We ran DFT-r2SCAN on ErRu2Si2 in I4/mmm and found that its occupation n_5d per Er atom is 1.9, its mean energy of the filled erbium 5d states measured from the Fermi level is -2.86 eV, its occupation n_4d per Ru atom is 7.6, its mean energy of the filled ruthenium 4d states measured from the Fermi level is -2.51 eV, its occupation n_3p per Si atom is 2.8 and its mean energy of the filled silicon 3p states measured from the Fermi level is -3.63 eV.
We ran DFT-r2SCAN on Na2Cu2PuSe4 in C2/m, no. 12 and found that its atomic volume is 22.3 Å^3/atom.